DFT results

Task: estimate the PBEsol on HSE06 geometries result for the Al_Zr-Sc_Zr associate in baddeleyite (zirconium oxide) (charge -1, spin 1/2, about C1 symmetry, nucleus: Zr with 7 O at 2.05 to 2.31 Å, 2.31 Å from the atom with the most spin) (remark: this charge is never the stable one; the isotropic part is numerically unsure by about 3 MHz; the isotropic part lacks core polarization).
Answer: isotropic ⁹¹Zr hyperfine coupling a 8.18 MHz